Computed values

According to rev-vdW-DF2, IrH(PF$_{3}$)$_{4}$_ad → Ir(PF$_{3}$)$_{4}$_ad + H_ad on IrSi (011) (Si-terminated, axes b < a < c) (remark: the barrier may be too low, as DFT didn't follow the whole path) has a breaking Ir-H bond distance at the TS of 2.33 angstrom, a TS imaginary mode frequency with a frozen slab (absolute value) of 282 cm^-1, a transition-state net Bader charge of the adsorbate of -0.85 e and a ZPE difference between transition state and initial state of -0.07 eV.